First-principles data

Within r²SCAN, neutral scandium on the hafnium site (site 2 of 3) in tetragonal ScHf3Al12 (space group No. 99) (32-atom cell) is found to have a density of states within about 0.4 eV of the Fermi energy of 0.257 states/eV per atom.
tetragonal Ru8Ge2BP (space group No. 107) was studied in optB86b-vdW, where its density of states within about 0.4 eV of the Fermi energy equals 0.894 states/eV per atom.
An arsenic atom occupying a bismuth lattice site in hexagonal PdBi (space group No. 194) (1 in 16) was studied in GGA-PBE, where its density of states within about 0.4 eV of the Fermi energy equals 0.512 states/eV per atom.
cubic LiAg3 (space group No. 221) was studied in GGA-PBEsol, where its density of states within about 0.4 eV of the Fermi energy equals 0.290 states/eV per atom.
rhombohedral SbAs (space group No. 160) was studied in DFT-LDA, where its density of states within about 0.4 eV of the Fermi energy equals 0.179 states/eV per atom.
tetragonal Hf5CN4 (space group No. 87) was studied in GGA-PBE, where its density of states within about 0.4 eV of the Fermi energy equals 0.278 states/eV per atom.
trigonal CoCu (space group No. 164) was studied in DFT-LDA, where its density of states within about 0.4 eV of the Fermi energy equals 0.837 states/eV per atom, its spin polarization near the Fermi level equals -50.15 % and its largest local spin magnetic moment μ_spin equals 1.655 Bohr magnetons.
Within PBE+D3(BJ), an iodine atom occupying a sulfur lattice site in trigonal HfSTe (space group No. 156) (1 in 9) (remark: doubtful) is found to have a density of states within about 0.4 eV of the Fermi energy of 0.257 states/eV per atom.
Within GGA-PBE, a neutral aluminum vacancy (8-fold site) in tetragonal Y3Ti3Al2C2 (space group No. 99) (30-atom cell) is found to have a density of states within about 0.4 eV of the Fermi energy of 0.831 states/eV per atom.
Neutral interstitial hydrogen in trigonal Sn2Si4C5Ge (space group No. 156) (36-atom cell) was studied in vdW-DF-cx, where its density of states within about 0.4 eV of the Fermi energy equals 0.090 states/eV per atom.
Within GGA-PBE, PdAuSn8 (space group C2) is found to have a density of states within about 0.4 eV of the Fermi energy of 0.399 states/eV per atom.
Within r²SCAN, an aluminum atom occupying a silicon lattice site in tetragonal Ge2SiC (space group No. 115) (1 in 8) is found to have a density of states within about 0.4 eV of the Fermi energy of 0.141 states/eV per atom.
Within GGA-PBEsol, C15 HfZn2 (remark: doubtful) is found to have a density of states within about 0.4 eV of the Fermi energy of 0.907 states/eV per atom.
tetragonal HfZrN2 (space group No. 141) was studied in GGA-PBE, where its density of states within about 0.4 eV of the Fermi energy equals 0.320 states/eV per atom.
Hf substituting for Sc in C15 ScAl2 (space group Fd-3m) (12.5% Hf) was studied in r²SCAN, where its density of states within about 0.4 eV of the Fermi energy equals 0.462 states/eV per atom.
A neutral cadmium vacancy (next to 2 S and 4 Se) in tetragonal Cd2SSe (space group No. 123) (32-atom cell) was studied in r²SCAN (remark: doubtful), where its density of states within about 0.4 eV of the Fermi energy equals 0.307 states/eV per atom.
Within r²SCAN, neutral titanium on the lithium site in trigonal LiTi3S6 (space group No. 164) (40-atom cell) is found to have a density of states within about 0.4 eV of the Fermi energy of 0.440 states/eV per atom.
Within RPBE, HfTi4N5 (space group Immm) is found to have a density of states within about 0.4 eV of the Fermi energy of 0.437 states/eV per atom.
orthorhombic Ru3IrO8 (space group No. 47) was studied in PW91, where its density of states within about 0.4 eV of the Fermi energy equals 0.593 states/eV per atom.
monoclinic Sn4Ge2PbSi (space group No. 6) was studied in r²SCAN, where its density of states within about 0.4 eV of the Fermi energy equals 0.176 states/eV per atom and its ΔH_mix relative to Sn2GeSi (P3m1) and Sn2GePb (P3m1) equals -5.313 meV per atom.
A neutral sulfur vacancy in a sheet of NbS2 (36-atom cell) was studied in revPBE (remark: doubtful: the average over energy may be far from the value at the Fermi level itself, and can even change the other way), where its density of states within about 0.4 eV of the Fermi energy equals 0.544 states/eV per atom.
FeNiN (space group P4/mmm) was studied in GGA-PBE, where its density of states within about 0.4 eV of the Fermi energy equals 0.890 states/eV per atom, its spin polarization near the Fermi level equals -29.61 % and its largest local spin magnetic moment μ_spin equals 2.245 Bohr magnetons.
Within GGA-PBE, tetragonal TaWMo (space group No. 107) is found to have a density of states within about 0.4 eV of the Fermi energy of 0.445 states/eV per atom.
Within GGA-PBE, a tungsten atom occupying a tantalum lattice site in trigonal HfTa2C3 (space group No. 164) (1 in 8) is found to have a density of states within about 0.4 eV of the Fermi energy of 0.296 states/eV per atom.
A tantalum atom occupying a niobium lattice site in rock-salt NbC (1 in 16) was studied in DFT-LDA, where its density of states within about 0.4 eV of the Fermi energy equals 0.368 states/eV per atom.
Within r²SCAN, a neutral C interstitial in YLuB4C4 (space group P4/m) (40-atom cell) is found to have a density of states within about 0.4 eV of the Fermi energy of 0.147 states/eV per atom.
Within LDA (VWN), fcc Pd (remark: doubtful) is found to have a density of states within about 0.4 eV of the Fermi energy of 1.683 states/eV per atom.
Within r²SCAN, a nitrogen atom occupying an oxygen lattice site in tetragonal AgO (space group No. 131) (12.5% N) is found to have a density of states within about 0.4 eV of the Fermi energy of 0.436 states/eV per atom.
Within r²SCAN, a neutral Cr vacancy in FeCr2S4 (space group Fd-3m) (28-atom cell) is found to have a density of states within about 0.4 eV of the Fermi energy of 0.273 states/eV per atom, a spin polarization near the Fermi level of 80.87 %, a net spin magnetization integrated over the cell of 2.017 Bohr magnetons and a largest local spin magnetic moment μ_spin of 3.317 Bohr magnetons.
trigonal AgPd2AuSn2 (space group No. 164) was studied in GGA-PBE, where its density of states within about 0.4 eV of the Fermi energy equals 0.294 states/eV per atom.
A lead atom occupying a molybdenum lattice site (next to 4 Mo and 4 Ta) in orthorhombic TaMo5 (space group No. 65) (5% Pb) was studied in GGA-PBE, where its density of states within about 0.4 eV of the Fermi energy equals 0.611 states/eV per atom.
Within GGA-PBEsol, orthorhombic BaSi2 (space group No. 70) is found to have a density of states within about 0.4 eV of the Fermi energy of 0.322 states/eV per atom.